Computed values

compound & space group & functional & incompressibility [GPa] \\
\hline
SrGa3 & R-3m & DFT-PBEsol & 46 \\
TiRhAg & C2/c & hybrid DFT (HSE06) & 172 \\
ZrTa₂N₃ & No. 194 & PET-MAD-S 1.6 (machine-learned potential) & 248 \\
GaAl2N2As & P21 & PET-OMAD-S (machine-learned potential) & 136 \\
AlGa₃P₂Sb₂ & No. 25 & optPBE-vdW & 56 \\
HfCuP₂ & No. 129 & DFT-PBEsol & 153 \\
VNb₈ & No. 139 & DFT-PBEsol & 182 \\
Ni₄Fe & No. 71 & EAM (force field) & 228 \\
Sr2RuN2 & I4/mmm & MACE-MPA-0 (machine-learned potential) & 62 \\
NbVGe₄ & No. 12 & DFT-PBEsol & 151 \\
PtIn4 & Pm-3m & DFT-PBEsol & 64 \\
TiPt2Ga & P63/mmc & hybrid DFT (HSE06) & 203 \\